Simulation summary

- amorphous InGaZnO4 surface with an OH density of 6.9 nm⁻², MoO2Cl2 adsorbed on a full inhibitor layer of butanethiol (bound by BuSH + OH* → C4H9S* + H2O; 5.2 per nm²), less one molecule per cell,, 1.16 nm² periodic slab model: transition-state theory on optB88-vdW//r2SCAN+rVV10 (remark: not checked against measurements; one patch of a glass that a learned potential made; the slab has a lower form; with estimated vibrations) activation energy for molecular desorption from the Arrhenius equation at 400 °C 0.51 eV, log10 of the first-order rate constant for molecular desorption in s⁻¹ at 250 °C 12.0, log10 of the first-order rate constant for molecular desorption in s⁻¹ at 400 °C 13.1
- clean (0001) facet of Ru, reaction HfCl4 → HfCl3* + Cl* at a full inhibitor layer of hexafluoroacetylacetone (enol) (bound by Hhfac → C5HO2F6* + ½ H2; 2.5 per nm²), 1.57 nm² periodic slab model: r2SCAN+rVV10 (remark: the inhibitors move aside, over an unknown barrier) transition-state Hf–Cl distance (reacting atoms) 3.12 Å, transition-state Hf–Ru distance (reacting atoms) 3.98 Å, transition-state Cl–Ru distance (reacting atoms) 2.62 Å